Calculated properties

At the PBEsol+DMFT level, FePdS₂ (P6̄m2) (-3% strain applied along the [0001] axis) shows a largest long-lived d-shell local moment in the paramagnetic state of 0.513 Bohr magnetons, a maximum equal-time d-shell moment of 1.742 Bohr magnetons and a quasi-particle mass in units of the bare band mass of 1.500. At the GFN1-xTB (tight binding) level, Ga₄BP₅ (I4̄m2) shows a lowest ω_opt(Γ) (< 0 if imaginary) of 66.89 cm⁻¹. At the DFT-HSE06 level, TlMgSbBr6 (P312) shows a CBM effective mass of 1.07 m0. At the DFT-HSE06 level, LiNbIrAl (F4̄3m) shows a formation energy per atom of -0.84 eV per atom. At the DFT-PBEsol level, Ca₂FeCuO₄ (C2/m) (at 4.5 GPa) shows a highest spin magnetic moment among all atomic sites of 2.412 Bohr magnetons. According to DFT-HSE06, SrPtO₃ (P6₃22) has a theoretical Eg of 3.84 eV. At the PBEsol+D3(BJ) level, AgCuBi (I4/mmm) shows a formation energy per atom of 0.09 eV per atom. According to EAM (force field), Fe₂PdNi₅ (Pbam) ((001) plane strained biaxially by -0.5%) has a strain energy per atom of 0.237 meV atom⁻¹ and a mean in-plane normal stress in the tension-positive convention of -0.672 GPa. According to PET-OMat-S (machine-learned potential), BaLaSn₂O₆ (P4/mmm) has an atomic volume of 15.1 Å³/atom. At the SCAN+rVV10 level, NaReF₆ (Fm3̄m) (remark: doubtful: the average over energy may be far from the value at the Fermi level itself, and can even change the other way) shows a density of states N(E) averaged over approximately EF ± 0.2 eV of 0.932 states/eV per atom. At the HLE17 level, H₂Ca₂O₃ (P3̄m1) (remark: doubtful) shows a CBM effective mass of 0.61 m0. According to PBE0, SeO₂ (Pmc2₁) ((100) plane strained biaxially by +0.75%) has a theoretical Eg of 5.93 eV.